- Al diffusion along the Σ3 (110) twist grain boundary in bcc Mo: PBEsol (remark: the same calculation in r2SCAN missed its lab check) segregation energy relative to the most stable site in bulk Mo (negative = favourable) 0.05 eV
- Re diffusion along the coincidence interface between Mo (110) and the Ti-terminated (111) face of TiN, 14:13 lattice match, 0.8° rotation, strains of 0.2% and -2.7% in TiN: PBEsol (remark: the same calculation in r2SCAN missed its lab check; an idealized interface) segregation energy relative to the most stable site in bulk Mo (negative = favourable) -0.30 eV